First-principles data

* Ge3Sc2Se3Te3 [R3m], at 1 GPa: r2SCAN+rVV10 N(E) within ~0.4 eV of E_F 0.207 states/eV per atom
* Fe3N2 (iron nitride) [I4/mmm], alternating spin-up and spin-down (100) planes: DFT-PBEsol N(E) within ~0.4 eV of E_F 1.135 states/eV per atom, maximum site-projected spin moment 2.123 μB, relative energy vs. the run started from ferromagnetic order 52.17 meV per Fe atom
* Nb-Mo-Al compound Nb2MoAl12 [Cm], uniaxial strain ε = +1% along [010]: DFT-PBEsol N(E) within ~0.4 eV of E_F 0.458 states/eV per atom, total energy per atom referenced to zero strain 0.880 meV/atom, σ_uniaxial (tensile > 0) 1.843 GPa
* Li7Mg5Ni4Ag2 [Cm], -0.5% biaxial strain in the (001) plane: DFT-r2SCAN N(E) within ~0.4 eV of E_F 0.392 states/eV per atom, total energy per atom referenced to zero strain 0.258 meV/atom, direction-averaged in-plane stress σ_ip (positive for tension) -0.537 GPa
* Pd5AuSb3 (palladium gold antimonide) [P63/mcm], at a pressure of 2.5 GPa: DFT-PBEsol N(E) within ~0.4 eV of E_F 0.393 states/eV per atom
* Mn5Fe2Co7 [P4/mmm]: DFT-HSE06 (remark: doubtful: the cell isn't fully relaxed) N(E) within ~0.4 eV of E_F 0.395 states/eV per atom, spin polarization ratio near the Fermi energy -46.30 %, maximum site-projected spin moment 3.864 μB
* CaAuGa [Pnma]: DFT-PBEsol N(E) within ~0.4 eV of E_F 0.484 states/eV per atom
* Fe-Cu-Pd-Ni compound Fe6Cu3PdNi2 [P4/mmm], -2.25% equibiaxial strain in (001): DFT-r2SCAN N(E) within ~0.4 eV of E_F 0.604 states/eV per atom, spin polarization ratio near the Fermi energy -54.32 %, maximum site-projected spin moment 3.018 μB, total energy per atom referenced to zero strain 9.795 meV/atom, direction-averaged in-plane stress σ_ip (positive for tension) -6.208 GPa
* Ru2Ir9Co [P4/mmm]: LAK N(E) within ~0.4 eV of E_F 0.869 states/eV per atom, spin polarization ratio near the Fermi energy -4.33 %, maximum site-projected spin moment 2.242 μB
* Zn-Hf-Rh compound Zn3HfRh8 [P3m1]: DFT-PBEsol N(E) within ~0.4 eV of E_F 0.718 states/eV per atom
* Zr4GaB (zirconium gallium boride) [P4/mcc]: DFT-r2SCAN N(E) within ~0.4 eV of E_F 0.996 states/eV per atom
* pyrite-type palladium diselenide, at a pressure of 6 GPa: DFT-r2SCAN N(E) within ~0.4 eV of E_F 0.529 states/eV per atom
* V-Co compound VCo3 [P63/mmc], -2% equibiaxial strain in (10-10): DFT-r2SCAN N(E) within ~0.4 eV of E_F 0.789 states/eV per atom, total energy per atom referenced to zero strain 15.74 meV/atom, direction-averaged in-plane stress σ_ip (positive for tension) -12.46 GPa
* Cu-Au-Sn compound Cu5Au5Sn2 [P2]: DFT-r2SCAN N(E) within ~0.4 eV of E_F 0.278 states/eV per atom
* In6N3PAs2 [P3m1]: SG4 N(E) within ~0.4 eV of E_F 0.123 states/eV per atom
* Zr3As (zirconium arsenide) [I-4], in the unit cell of Zr3Sb: DFT-PBEsol N(E) within ~0.4 eV of E_F 0.913 states/eV per atom
* Cu3AsSeS3 [Cm]: mBEEF N(E) within ~0.4 eV of E_F 0.213 states/eV per atom
* Co3Cu2AgSb6 (cobalt copper silver antimonide) [R-3]: DFT-PBEsol N(E) within ~0.4 eV of E_F 0.623 states/eV per atom
* Ag-Cu-Au compound Ag5Cu2Au [Pm]: DFT-PBEsol N(E) within ~0.4 eV of E_F 0.279 states/eV per atom, ΔE vs. Pmm2 order 18.78 meV/atom
* SmCuGe (samarium copper germanide) [Cmcm]: DFT-PBEsol N(E) within ~0.4 eV of E_F 2.654 states/eV per atom, maximum site-projected spin moment 5.508 μB
* Cr2Cu2SbS6 [C2/m], UUD spin structure: WC N(E) within ~0.4 eV of E_F 0.192 states/eV per atom, spin polarization ratio near the Fermi energy 11.13 %, maximum site-projected spin moment 2.823 μB, ΔE relative to the FM-initialised state 123.5 meV per Cr atom
* Ge7Si2C3 [P3m1]: LAK N(E) within ~0.4 eV of E_F 0.117 states/eV per atom
* Ti3Te2Se [C2/m]: rev-vdW-DF2 N(E) within ~0.4 eV of E_F 0.781 states/eV per atom
* CrBi4Te7 [C2/m], +1.6% biaxial strain in the (010) plane: MS-B86bl N(E) within ~0.4 eV of E_F 0.252 states/eV per atom, spin polarization ratio near the Fermi energy 57.46 %, maximum site-projected spin moment 3.662 μB